Calculated properties

[ωB97X-D3(BJ)] gaseous TaEtCl3, name: trichloro(ethyl)tantalum: lowest spin population on an individual chlorine atom from Hirshfeld analysis = 0.04, maximum Hirshfeld spin population ρ_s(Cl) = 0.06
[ωB97X-D3(BJ)] gaseous MoFCl4⁻, triplet, anion of: tetrachlorofluoromolybdenum: lowest spin population on an individual chlorine atom from Hirshfeld analysis = 0.05, maximum Hirshfeld spin population ρ_s(Cl) = 0.10
[ωB97X-D3(BJ)] gaseous Ti(tBu)Cl3⁻, doublet, anion of: (tert-butyl)trichlorotitanium: lowest spin population on an individual chlorine atom from Hirshfeld analysis = 0.02, maximum Hirshfeld spin population ρ_s(Cl) = 0.03
[ωB97X-D3(BJ)] gaseous V(vinyl)Cl3, name: trichloro(vinyl)vanadium: lowest spin population on an individual chlorine atom from Hirshfeld analysis = 0.01, maximum Hirshfeld spin population ρ_s(Cl) = 0.03
[ωB97X-D3(BJ)] gaseous Si(iPr)Cl3⁻, doublet, anion of: trichloro(isopropyl)silane: lowest spin population on an individual chlorine atom from Hirshfeld analysis = 0.05, maximum Hirshfeld spin population ρ_s(Cl) = 0.18
[ωB97X-D3(BJ)] gaseous TaMeCl4⁻, doublet, anion of: tetrachloro(methyl)tantalum: lowest spin population on an individual chlorine atom from Hirshfeld analysis = 0.00, maximum Hirshfeld spin population ρ_s(Cl) = 0.07
[ωB97X-D3(BJ)] gaseous Si(iBu)Cl3⁻, doublet, anion of: trichloro(isobutyl)silane: lowest spin population on an individual chlorine atom from Hirshfeld analysis = 0.05, maximum Hirshfeld spin population ρ_s(Cl) = 0.17
[ωB97X-D3(BJ)] gaseous Sn(GeH3)Cl3⁻, doublet, anion of: trichloro(germyl)tin: lowest spin population on an individual chlorine atom from Hirshfeld analysis = 0.06, maximum Hirshfeld spin population ρ_s(Cl) = 0.17
[ωB97X-D3(BJ)] gaseous Si(nBu)Cl3⁺, doublet, cation of: butyltrichlorosilane: lowest spin population on an individual chlorine atom from Hirshfeld analysis = 0.04, maximum Hirshfeld spin population ρ_s(Cl) = 0.08
[ωB97X-D3(BJ)] gaseous ReO2Cl3⁺, doublet, cation of: trichlorodioxorhenium: lowest spin population on an individual chlorine atom from Hirshfeld analysis = 0.00, maximum Hirshfeld spin population ρ_s(Cl) = 0.52